Simulation summary

compound, space group, case, method, result, lab value
orthorhombic tridymite (silicon dioxide), C222₁, -, PW91, calculated E_gap 5.69 eV, "SiO2 (amorphous, fused silica): band gap = 9.0 eV (298 K)"
rhombohedral Al₄NPSb₂, R3m, at 2 GPa, PBEsol, cell volume per atom 21.0 Å³ per atom, -